Calculated properties

| crystal | symmetry | case | method | result |
|---|---|---|---|---|
| Pb2SeBr2 | R-3m | -3.6% uniaxial strain along [1-100], other dimensions held | r2SCAN+rVV10 | calculated band gap Eg 1.7 eV |
| CaLa2IrO6 | No. 148 | - | DFT-r2SCAN | magnetic moment 0.1 μB per atom |
| TiTe3 | P4/mmm | -2% biaxial strain in the (110) plane | SCAN+rVV10 | V/N 27 Å³/atom |
| Sn4Se3SC4N4F4 | No. 6 | - | GW (G0W0@PBEsol) | calculated band gap Eg 3.8 eV |